At the a collision-limit estimate on PBE0-D3(BJ) with Lindemann falloff level, the gas-phase reaction MoI4 → MoI3 + I (remark: not checked against measurements) shows a decadic logarithm of the maximum rate coefficient in s⁻¹ at 300 °C in 100 Pa of N₂ of -5.0.
At the ωB97M-V//ωB97X-D3(BJ) level, gaseous WF5(SMe2) (name: (dimethyl sulfide)pentafluorotungsten) (remark: not checked against measurements) shows an adiabatic electron affinity of 1.96 eV.
At the PBEsol (partly with r2SCAN force constants) + T-matrix and Boltzmann transport level, Al-site Mo in wurtzite AlN (charge state +1, 2 unpaired electrons, free-carrier scattering neglected, defect concentration 1 × 10²⁰ cm⁻³) (remark: the same calculation in r2SCAN missed its lab check on dopants that give free carriers; the defect's scattering is probably a little low; leaves out scattering by the defect's spin or reorientation) shows an average phonon-defect scattering rate at 2 THz due to force-constant changes only of 0.65 ns⁻¹, an average phonon-defect scattering rate at 3 THz due to force-constant changes only of 4.5 ns⁻¹, an average phonon-defect scattering rate at 4 THz due to force-constant changes only of 28 ns⁻¹, an average phonon-defect scattering rate at 6 THz due to force-constant changes only of 71 ns⁻¹, an average phonon-defect scattering rate at 8 THz due to force-constant changes only of 65 ns⁻¹ and an average phonon-defect scattering rate at 12 THz due to force-constant changes only of 46 ns⁻¹.
According to ωB97X-D3(BJ), gaseous SnH3(SH) (name: trihydrido(sulfanyl)tin) has a zero-point energy of 0.813 eV, a lowest harmonic vibrational frequency of 131 cm^-1 and a highest normal-mode frequency (harmonic) of 2755 cm^-1.